formula	symmetry	case	method	remark	calculated smallest direct gap [eV]
tetragonal silicon disulfide	I$\bar{4}$2d, #122	biaxial ε$_{∥}$ = -1.6%, (110) plane	HSE06	-	4.260
beta-molybdenum disilicide	-	shear strain of +3.6% between the [1$\bar{1}$00] and [0001] directions	MN12-L	doubtful: the gap is so narrow that the bands may be crossed or inverted	0.748